Formula  Theory  net QTAIM charge on the adsorbate [e]  ΔWF on adsorption, 1.03 nm² per adsorbate [eV]  top harmonic vibrational frequency of the adsorbed species [cm⁻¹]
SiHF2 adsorbed on Ir(111)  rev-vdW-DF2  0.39  0.35  2151